DFT results

* bare W(110), surface W atom (bonded to H and 10 W, and to C of the adsorbate; level with the adsorbate-free surface's top heavy atom) beside reacted SiH(NMe2)3 (split into C6H18N3Si (on W) and H (on W)), coverage 0.88 per nm²: PBEsol ΔSCF on r2SCAN+rVV10 geometries (remark: its lab check passed, but had no case like this; other products may be lower) binding energy E_b of the tungsten 4f7/2 level with respect to the Fermi energy after calibration to one experimental line 31.33 eV, W 4f7/2 relative binding energy (substrate line set to zero) -0.06 eV